Task: estimate the r2SCAN+rVV10 with HSE06 band edges result for trigonal Ba3MgNb2O9(0001)/trigonal MgAl2C2(0001).
Answer: ΔEv (film relative to the substrate) -3.63 eV and ΔEc (film relative to the substrate) -1.90 eV

Q: What does r2SCAN+rVV10 give for the cubic Au(100)/cubic PrN(100) interface (remark: this method failed a lab check: work of separation)?
A: The interface separation energy is 1.74 J m-2.

Task: estimate the r2SCAN+rVV10 with HSE06 band edges result for P4/mmm CoPt(101) on C2/c CaAl4O7(100) (remark: this method failed a lab check: a barrier's change between two metals on one substrate).
Answer: electron barrier height 2.46 eV and hole barrier height 3.42 eV

Task: estimate the r2SCAN+rVV10 result for the hexagonal InN(10-10)/trigonal La2O3(01-11) interface, coincidence cell 3.
Answer: interface separation energy 1.33 J m-2, minimum distance across the interface d_min 2.08 Å and interface dipole 0.979 eV

Q: What does r2SCAN+rVV10 give for the hexagonal BaAgSb(10-10)/tetragonal HfSiO4(110) interface?
A: The interface separation energy is 0.277 J m-2, the minimum distance across the interface d_min is 2.38 Å and the interface dipole is -0.0861 eV.

Q: What does r2SCAN+rVV10 give for P63/mmc Dy(10-10) on I4/mmm Ba2ZrO4(001)?
A: The minimum distance across the interface d_min is 2.17 Å and the interface dipole is 3.06 eV.

Q: What does r2SCAN+rVV10 give for the cubic BaMoO3(100)/orthorhombic SrNbO3(010) interface?
A: The interface separation energy is 3.26 J m-2, the minimum distance across the interface d_min is 2.02 Å and the contact potential difference Φ(film) − Φ(substrate) is 0.816 eV.

Task: estimate the r2SCAN+rVV10 result for the orthorhombic Ti3B4(001)/orthorhombic La4O4Se3(110) interface (remark: this method failed a lab check: work of separation).
Answer: interface separation energy 2.06 J m-2

Task: estimate the r2SCAN+rVV10 with HSE06 band edges result for cubic Pb(111)/cubic MnO(100) (remark: this method failed a lab check: a barrier's change between two metals on one substrate).
Answer: electron barrier height 1.24 eV and hole barrier height 1.76 eV

Task: estimate the r2SCAN+rVV10 with HSE06 band edges result for cubic ZrN(100)/orthorhombic AlGaN2(110) [wurtzite (10-10)], coincidence cell 2 (remark: this method failed a lab check: a barrier's change between two metals on one substrate).
Answer: electron barrier height 1.55 eV and hole barrier height 2.84 eV

Q: What does r2SCAN+rVV10 give for P-3m1 PdTe2(0001) on Fm-3m Cu(110)?
A: The interface separation energy is 1.97 J m-2, the minimum distance across the interface d_min is 2.55 Å and the contact potential difference Φ(film) − Φ(substrate) is 0.329 eV.

Q: What does r2SCAN+rVV10 give for the TiSi2(010) (Fddd)/hexagonal AuSn(10-10) interface, coincidence cell 4?
A: The interface separation energy is 1.78 J m-2, the minimum distance across the interface d_min is 2.46 Å and the contact potential difference Φ(film) − Φ(substrate) is 0.181 eV.

Q: What does r2SCAN+rVV10 give for the trigonal TiS2(0001)/cubic InP(110) interface?
A: The interface separation energy is 0.319 J m-2, the minimum distance across the interface d_min is 2.16 Å and the interface dipole is 1.33 eV.

Q: What does r2SCAN give for Lu3Rh2In3 [P-62m]?
A: The volume is 21.5 Å^3/atom.

Task: estimate the r2SCAN+rVV10 with HSE06 band edges result for cubic SrPd2(100)/tetragonal Cu2HgSiTe4(001) (remark: this method failed a lab check: a barrier's change between two metals on one substrate).
Answer: electron barrier height 0.358 eV and hole barrier height 0.336 eV

Task: estimate the r2SCAN with hybrid band edges result for a B2Hf2O7/4H-SiC gate stack (remark: a learned potential made the glass).
Answer: valence-band offset ΔEv (barrier for holes from the semiconductor into the insulator) 2.45 eV

Q: What does r2SCAN+rVV10 with HSE06 band edges give for I41/a CaMoO4(001) on I4/mmm K2HgO2(001)?
A: The ΔEv (film relative to the substrate) is -1.63 eV and the ΔEc (film relative to the substrate) is -0.101 eV.

Q: What does r2SCAN+rVV10 give for the trigonal CaI2(0001)/cubic GaSb(111)A interface?
A: The interface separation energy is 0.113 J m-2, the minimum distance across the interface d_min is 3.82 Å and the interface dipole is -0.147 eV.

Task: estimate the r2SCAN+rVV10 with HSE06 band edges result for tetragonal Sr4As2O(001)/cubic SiC2N4(100).
Answer: ΔEv (film relative to the substrate) 3.15 eV and ΔEc (film relative to the substrate) -0.665 eV

Q: What does r2SCAN+rVV10 give for the tetragonal NbTe4(100)/cubic Au(110) interface, coincidence cell 2?
A: The interface separation energy is 1.06 J m-2, the minimum distance across the interface d_min is 2.63 Å and the contact potential difference Φ(film) − Φ(substrate) is -0.443 eV.

Task: estimate the r2SCAN+rVV10 with HSE06 band edges result for cubic KI(100)/monoclinic BiVO4(010).
Answer: ΔEv (film relative to the substrate) 0.904 eV and ΔEc (film relative to the substrate) 2.48 eV

Q: What does r2SCAN+rVV10 with HSE06 band edges give for Fm-3m SrF2(110) on R3m BaTiO3(11-20)?
A: The ΔEv (film relative to the substrate) is -3.01 eV and the ΔEc (film relative to the substrate) is 2.39 eV.

Q: What does r2SCAN+rVV10 give for Fm-3m Au(110) on Pbcn Rh2O3(001)?
A: The minimum distance across the interface d_min is 2.21 Å and the interface dipole is -0.930 eV.

Task: estimate the r2SCAN with HSE06 band edges result for a Rh/CdZnTe2(001) Schottky contact (remark: this method failed a lab check: a barrier's change between two contacts on one III–V crystal; this method failed a lab check: a barrier's change between two nitrides or other such compounds on Si or Ge).
Answer: electron barrier height 0.888 eV and hole barrier height 0.588 eV

Q: What does r2SCAN+rVV10 give for the orthorhombic FeSe2(010)/hexagonal MoTe2(0001) interface?
A: The interface separation energy is 0.312 J m-2, the minimum distance across the interface d_min is 3.48 Å and the interface dipole is 0.230 eV.

Task: estimate the r2SCAN+rVV10 result for the tetragonal MgSiAs2(001)/hexagonal MoTe2(0001) interface, coincidence cell 2.
Answer: interface separation energy 0.279 J m-2, minimum distance across the interface d_min 3.07 Å and interface dipole 0.267 eV

Task: estimate the r2SCAN+rVV10 with HSE06 band edges result for cubic InP(110)/orthorhombic Sb2Se3(100).
Answer: ΔEv (film relative to the substrate) 0.683 eV and ΔEc (film relative to the substrate) 0.724 eV

Q: What does r2SCAN+rVV10 give for R-3m Sb(0001) on Pm-3m TbHg(110), fit 3?
A: The interface separation energy is 1.23 J m-2, the minimum distance across the interface d_min is 2.84 Å and the contact potential difference Φ(film) − Φ(substrate) is 0.710 eV.

Q: What does r2SCAN+rVV10 give for P63mc PbI2(0001) on F-43m GaAs(111)B?
A: The interface separation energy is 0.205 J m-2, the minimum distance across the interface d_min is 2.94 Å and the interface dipole is -0.810 eV.

Q: What does r2SCAN+rVV10 give for the cubic SrS(100)/cubic RbMnF3(100) interface?
A: The interface separation energy is 1.33 J m-2, the minimum distance across the interface d_min is 2.42 Å and the interface dipole is 0.324 eV.

Task: estimate the an estimate of the branch point (r2SCAN+rVV10) result for ordered In0.25Al0.75Sb [P-43m].
Answer: charge neutrality level above the VBM 0.31 eV

Q: What does r2SCAN+rVV10 give for P63/mmc Zr(0001) on Pmn21 AgCu2PS4(010)?
A: The minimum distance across the interface d_min is 2.45 Å and the interface dipole is -0.626 eV.